{"compound": "Si3N4 on the polar faces of Al0.25Ga0.75N", "system": "N vacancy (charge -1; 3.3 Å into the Al0.25Ga0.75N from the interface at the N face (000-1) of Al0.25Ga0.75N; nearest its centre are Ga at 1.8 Å, Ga at 1.9 Å and Ga at 1.9 Å) in a stack", "method": "PBEsol on HSE06 geometries", "remark": "atoms' shifts narrowly missed their lab check; one small model of the interface", "initial-state N 1s core-level shift (CLS) in binding energy due to the defect for a single atom at 3.1 Å from its centre (lower in value of 2 inequivalent sites there) [eV]": -0.35, "defect-induced N 1s XPS binding energy shift in the initial-state approximation, averaged over the 2 atoms forming the higher-valued of 2 sets located 3.1 Å from the center of the defect [eV]": -0.16, "defect-induced initial-state N 1s binding-energy shift for one atom 3.2 Å from the defect center (3rd highest value among 3 site types at that distance) [eV]": -0.43, "defect-induced initial-state N 1s core-level shift averaged over 2 atoms at 3.2 Å from the defect centre, 2nd highest of the 3 groups at that distance [eV]": -0.29, "defect-induced initial-state N 1s binding-energy shift for one atom 3.2 Å from the defect center (highest value among 3 site types at that distance) [eV]": -0.15, "mean defect-induced chemical shift of the nitrogen 1s binding energy (initial state, 2 atoms, lower-valued of 2 environments at 3.3 Å from the defect centre) [eV]": -0.77}